Computed values

[r2SCAN+rVV10] orthorhombic palladium diselenide: mean atoms-in-molecules (AIM) charge on Pd = 0.19 e, mean atoms-in-molecules (AIM) charge on Se = -0.09 e
[r2SCAN+rVV10] Ca₂LaCBi [P4/mmm, No. 123]: mean atoms-in-molecules (AIM) charge on Ca = 1.35 e, mean atoms-in-molecules (AIM) charge on La = 1.42 e, mean atoms-in-molecules (AIM) charge on C = -2.16 e, mean atoms-in-molecules (AIM) charge on Bi = -1.97 e
[r2SCAN] Y3MnIn3Ge2 [P-62m]: mean atoms-in-molecules (AIM) charge on Y = 1.57 e, mean atoms-in-molecules (AIM) charge on Mn = -0.25 e, mean atoms-in-molecules (AIM) charge on In = -0.44 e, mean atoms-in-molecules (AIM) charge on Ge = -1.58 e
[r2SCAN] Mg4IrZn [I4/mcm]: mean atoms-in-molecules (AIM) charge on Mg = 1.34 e, mean atoms-in-molecules (AIM) charge on Ir = -3.93 e, mean atoms-in-molecules (AIM) charge on Zn = -1.43 e
[r2SCAN] PdAu₃Al [C2/m, No. 12]: mean atoms-in-molecules (AIM) charge on Pd = -0.51 e, mean atoms-in-molecules (AIM) charge on Au = -0.50 e, mean atoms-in-molecules (AIM) charge on Al = 2.02 e
[r2SCAN+rVV10] Ag₂HgGeTe₂S₂ [C2, No. 5]: mean atoms-in-molecules (AIM) charge on Ag = 0.31 e, mean atoms-in-molecules (AIM) charge on Hg = 0.35 e, mean atoms-in-molecules (AIM) charge on Ge = 0.93 e, mean atoms-in-molecules (AIM) charge on Te = -0.20 e, mean atoms-in-molecules (AIM) charge on S = -0.74 e
[r2SCAN] FeNiPd [I4mm, No. 107]: mean atoms-in-molecules (AIM) charge on Fe = 0.51 e, mean atoms-in-molecules (AIM) charge on Ni = -0.10 e, mean atoms-in-molecules (AIM) charge on Pd = -0.40 e
[r2SCAN] Ni₄Rh₃Ir₂ [C2/m, No. 12]: mean atoms-in-molecules (AIM) charge on Ni = 0.21 e, mean atoms-in-molecules (AIM) charge on Rh = -0.12 e, mean atoms-in-molecules (AIM) charge on Ir = -0.24 e